Calculated properties

- ullmannite-type PdSbS (space group P213), (100) surface: r2SCAN meta-GGA workfunction 4.93 eV